Simulation summary

DFT-LDA run on Zr3Ni in Cmcm finished: density of states N(E) averaged over approximately EF ± 0.4 eV = 1.111 states/eV per atom
DFT (PBEsol) run on NbTa4Hf3C8 in Cm finished: density of states N(E) averaged over approximately EF ± 0.4 eV = 0.281 states/eV per atom
OFR2 run on C15 Rh2La in Fd-3m finished: density of states N(E) averaged over approximately EF ± 0.4 eV = 0.742 states/eV per atom
vdW-DF2 run on Bi2CoHf4 in C2/c, point defect Ru_Co, 1 in 4 finished: density of states N(E) averaged over approximately EF ± 0.4 eV = 0.783 states/eV per atom
DFT (PBEsol) run on ZnCu3 in C2/m, point defect Vac_Cu[0] (site 2 of 3), 32-atom cell finished: density of states N(E) averaged over approximately EF ± 0.4 eV = 0.270 states/eV per atom
r2SCAN+SOC run on NbHf2Sb in P4/mmm, point defect Ti_Nb, 1 in 8 finished: density of states N(E) averaged over approximately EF ± 0.4 eV = 0.667 states/eV per atom
vdW-DF2 run on PtRu6Nb5 in C2/m, point defect Ta_Nb (site 3 of 3), 1 in 10 finished: density of states N(E) averaged over approximately EF ± 0.4 eV = 0.842 states/eV per atom
r2SCAN+SOC run on Zn4SrSi3 in P4/mmm finished: density of states N(E) averaged over approximately EF ± 0.4 eV = 0.201 states/eV per atom
r2SCAN+SOC run on A15 AlNb3 in Pm-3n finished: density of states N(E) averaged over approximately EF ± 0.4 eV = 1.206 states/eV per atom
BEEF-vdW run on Ga8Ni4Ca in C2/m finished: density of states N(E) averaged over approximately EF ± 0.4 eV = 0.370 states/eV per atom
r2SCAN meta-GGA run on Nb2WCrC2 in P4mm, neutral W vacancy, 24-atom cell finished: density of states N(E) averaged over approximately EF ± 0.4 eV = 0.456 states/eV per atom
DFT (PBEsol) run on PdNi3In6 in P3m1, neutral In vacancy (site 4 of 6), 30-atom cell finished: density of states N(E) averaged over approximately EF ± 0.4 eV = 0.404 states/eV per atom
v2-sregTM run on ordered In2.5Ga0.5S4 in I-4 finished: density of states N(E) averaged over approximately EF ± 0.4 eV = 0.252 states/eV per atom
r2SCAN+rVV10 run on MnNi3La2Ge4 in P-4m2, point defect As_Ge (site 1 of 3), 1 in 16 finished: density of states N(E) averaged over approximately EF ± 0.4 eV = 0.526 states/eV per atom, electron spin polarization in an energy window around EF = 4.22 %, cell spin magnetic moment = 13.95 μ_B, max. atomic spin moment ms = 3.774 μ_B
DFT-LDA run on La8AsTe4S3 in R-3m finished: density of states N(E) averaged over approximately EF ± 0.4 eV = 0.430 states/eV per atom
r2SCAN meta-GGA run on HfPt7 in Fmmm finished: density of states N(E) averaged over approximately EF ± 0.4 eV = 0.791 states/eV per atom
vdW-DF3-opt2 run on VRu3 in Cmcm finished: density of states N(E) averaged over approximately EF ± 0.4 eV = 1.166 states/eV per atom
r2SCAN meta-GGA run on Fe2AlGe in P4/mmm finished: density of states N(E) averaged over approximately EF ± 0.4 eV = 0.759 states/eV per atom, electron spin polarization in an energy window around EF = -27.72 %, max. atomic spin moment ms = 0.162 μ_B
WC run on PbSiGe2 in Amm2 finished: density of states N(E) averaged over approximately EF ± 0.4 eV = 0.115 states/eV per atom
r2SCAN meta-GGA run on hexagonal FeGe in P6/mmm finished: density of states N(E) averaged over approximately EF ± 0.4 eV = 0.541 states/eV per atom, electron spin polarization in an energy window around EF = -7.35 %, max. atomic spin moment ms = 2.401 μ_B; vs measured: ordered moment 1.67 μB (hexagonal, for Fe, 4.2 K)
DFT-LDA run on Pt2W in Immm, point defect In_Pt, 25% In finished: density of states N(E) averaged over approximately EF ± 0.4 eV = 0.625 states/eV per atom
r2SCAN meta-GGA run on Al4Ru5Ta in P4/mmm, point defect Mn_Ru (next to 4 Al, 6 Ru and 4 Ta), 1 in 20 finished: density of states N(E) averaged over approximately EF ± 0.4 eV = 0.554 states/eV per atom
BEEF-vdW run on Al2Cu2PtRhTi2 in P-4m2 finished: density of states N(E) averaged over approximately EF ± 0.4 eV = 0.569 states/eV per atom
MS2 run on Mg7Sb in Fm-3m finished: density of states N(E) averaged over approximately EF ± 0.4 eV = 0.383 states/eV per atom
r2SCAN meta-GGA run on Fe5Si3 in P63/mcm, Rh substituting for Si, 1 in 12 (remark: doubtful: the cells may differ in a second way, such as a distortion that only some of them made, so their differences needn't come from the stated change) finished: density of states N(E) averaged over approximately EF ± 0.4 eV = 0.591 states/eV per atom, electron spin polarization in an energy window around EF = -50.45 %, cell spin magnetic moment = 41.95 μ_B, max. atomic spin moment ms = 2.927 μ_B
r2SCAN+SOC run on Sn3Ru2Ti3 in P-62m, point defect Ru_Ti[0], 24-atom cell finished: density of states N(E) averaged over approximately EF ± 0.4 eV = 0.582 states/eV per atom
DFT (PBEsol) run on ZnPd3Ca2 in R-3m finished: density of states N(E) averaged over approximately EF ± 0.4 eV = 0.342 states/eV per atom
r2SCAN+SOC run on Mo2Si5C7 in R3m finished: density of states N(E) averaged over approximately EF ± 0.4 eV = 0.253 states/eV per atom
DFT (PBEsol) run on Sr3Mg2 in P4/mbm, Ca substituting for Sr (4-fold site), 1 in 18 finished: density of states N(E) averaged over approximately EF ± 0.4 eV = 1.057 states/eV per atom
HSE06+D3(BJ) run on Sn2ReMoS8 in P-6m2, point defect Bi_Mo, 1 in 4 (remark: doubtful: the cells may differ in a second way, such as a distortion that only some of them made, so their differences needn't come from the stated change) finished: density of states N(E) averaged over approximately EF ± 0.4 eV = 0.118 states/eV per atom
AM05 run on Cu2NiMg4 in R-3m finished: density of states N(E) averaged over approximately EF ± 0.4 eV = 0.392 states/eV per atom
HISS run on Ge2Si3C3 in Pm, point defect B_C (site 1 of 3), 1 in 12 finished: density of states N(E) averaged over approximately EF ± 0.4 eV = 0.068 states/eV per atom